Simulation summary

r2SCAN+SOC predicts that a neutral Hf-on-Zn antisite (site 3 of 3) in Hf6CuZn5 (C2/m) (24-atom cell, from the pure elements) (remark: doubtful: it includes the strain energy of another functional's geometry) has a defect formation energy of 1.6 eV.

HSE gives Ti2HfIr2CoAl2 (P-4m2) a volume per atom of 15 Å3/atom.

vdW-DF2 predicts that a neutral In vacancy (11-fold site) in ZrIrIn5 (P4/mmm) (28-atom cell) has a near-Fermi-level density of states (DOS, window half-width ≈ 0.4 eV) of 0.423 states/eV per atom.

r²SCAN predicts that the (110) surface of AgCuAl3 (I4mm) (7.9 Å film) has a mean nearest-neighbour distance of 2.637 angstrom, a geometric slab thickness excluding atomic radii of 6.094 angstrom and a minimum interatomic distance of 2.485 angstrom.

HSE predicts that F substituting for O (site 4 of 4) in LaBiO4 (P21/c) (1 in 16) (remark: doubtful: a missing or small moment may come from starting with too little spin, or none) has a calculated largest eigenvalue gap in the neighborhood of the Fermi level of 2.193 eV, a calculated energy gap between occupied and unoccupied states of 0.000 eV, a cell spin magnetic moment of 0.000 Bohr magnetons and a highest spin magnetic moment among all atomic sites of 0.000 Bohr magnetons.

r²SCAN predicts that Hf2CrIn (P4/mmm) has a near-Fermi-level density of states (DOS, window half-width ≈ 0.2 eV) of 0.616 states/eV per atom and a mean magnitude of the group velocity on the Fermi surface of 3.373 10⁵ m/s.

rVV10 gives a 2D sheet of ZrTaSnSe6 (Cm) (2-layer slab) a cleavage energy of 0.4 J m⁻².

SG4 predicts that H2HgNCl (Pmma) (remark: doubtful: it includes the strain energy of another functional's geometry) has a formation enthalpy of -0.4 eV per atom.